crystal	system	method	remark	atoms-in-molecules (AIM) charge on Co in the ground state [e]	final-state partial charge on Co from Bader analysis, including the charge of the core hole [e]	ground-state local spin moment of Co [μ_B]	Co local magnetic moment (spin part, with core hole) [μ_B]
bare Co(0001)	surface Co atom (bonded to 9 Co, and to N of the adsorbate; 0.2 Å above the adsorbate-free surface's top heavy atom; one of 2 alike) beside the adsorbed product of the step SiMe3* → SiMe2* + Me* (earlier: SiMe3(NMe2) dissociates at its bond to NMe2), coverage 1.19 per nm²	r2SCAN on r2SCAN+rVV10 geometries	the product may have lower forms	0.21	0.07	1.88	0.53